Computed values

compound  symmetry  case  theory  remark  result
triclinic Sc8Hf2Zr(001) surface  P-1  t_film = 13.7 Å  r2SCAN  -  work function Φ 3.14 eV
monoclinic Ni2GaS3  Cc  neutral gallium-on-nickel antisite (GaNi) (site 2 of 2), supercell size: 36 atoms  HSE06  -  electronic DOS in a window of about ±0.4 eV centered on the Fermi energy 0.420 states/eV per atom
monoclinic Li2PdZnO4  P2/m  -  PBEsol+DMFT  -  largest screened d-shell local moment in the paramagnetic phase 0.014 μ_B; largest instantaneous d-shell moment m_inst 1.098 μ_B
Mg2Ir3Sb  -  (10-10) film, about 8 Å thick (on the ordered crystal's own axes), with Cd for the outermost Mg  optB88-vdW  -  electronic DOS in a window of about ±0.2 eV centered on the Fermi energy 0.630 states/eV per atom
monoclinic HgZn3SSe3(010) surface  Cm  t_film = 8.0 Å  HSE06  -  VBM depth below vacuum 6.29 eV
monoclinic Ni2Cu(001) surface  C2/c  t_film = 4.0 Å  HSEsol  doubtful: the cells may be in different spin or electronic states, so their differences needn't come from the stated change  work function Φ 4.31 eV
Li2NiCuO4  P2/m  neutral O vacancy (3-fold site), 32-atom cell, from the pure elements  r²SCAN+rVV10  -  formation energy 2.30 eV
monoclinic Sr2AgAl(010) surface  P21/m  t_film = 4.7 Å  r2SCAN  -  average nearest-neighbour interatomic distance 2.889 Å; slab thickness between the outermost nuclei 2.463 Å; minimum distance between any two atoms 2.464 Å
cubic perovskite SrFeO3  Pm-3m  copper atom occupying an iron lattice site (CuFe), 1/8 substitution  HSE06  doubtful  net spin magnetization integrated over the cell 25 μ_B; maximum spin magnetic moment on a single atom 3.672 μ_B
monoclinic Mg5Ga2(001) surface  C2/c  t_film = 4.5 Å  MACE-MPA-0 (machine-learned potential)  -  E_surf 0.66 J/m2
Ga5AlP5As  P3m1  Si substituting for P (site 1 of 5), 1 in 15  r2SCAN  -  ΔE_sub 1.90 eV
Sn4S7Te  Pm  -  r²SCAN+D3(BJ)  -  electronic DOS in a window of about ±0.4 eV centered on the Fermi energy 0.084 states/eV per atom
rhombohedral Ca2IrRh3  R-3m  neutral rhodium monovacancy (VRh), supercell size: 24 atoms  LDA  doubtful: the average over energy may be far from the value at the Fermi level itself, and can even change the other way  electronic DOS in a window of about ±0.4 eV centered on the Fermi energy 1.032 states/eV per atom
monoclinic Zr6N5  C2/m  fluorine atom occupying a nitrogen lattice site (FN) (site 1 of 3), 1/15 substitution  LDA  -  electronic DOS in a window of about ±0.4 eV centered on the Fermi energy 0.379 states/eV per atom
tetragonal HfRhNiZn  I-4m2  -  AM05  -  electronic DOS in a window of about ±0.2 eV centered on the Fermi energy 0.349 states/eV per atom; Fermi velocity averaged over the Fermi surface 5.671 10⁵ m/s
1T-TaS2  -  lead atom occupying a tantalum lattice site (PbTa), 5.56% Pb doping  r²SCAN+SOC  doubtful: the cells may differ in a second way, such as a distortion that only some of them made, so their differences needn't come from the stated change  electronic DOS in a window of about ±0.4 eV centered on the Fermi energy 0.372 states/eV per atom